First-principles data

the third transition state in the aqueous cleavage of the Si-N bond of SiF3-NHSiH3 (a cluster model of silicon nitride) by H3PO4 (no further explicit waters, etchant at 1 mol/L, associative path; at this point: Si-N breaks and H transfer) was studied in ωB97M-V/SMD//B3LYP-D4, where its Si–N(leaving group) Wiberg bond index equals 0.04, its q_IAO(central Si) equals 2.15 e and its IAO-derived partial atomic charge on the N being displaced equals -1.03 e.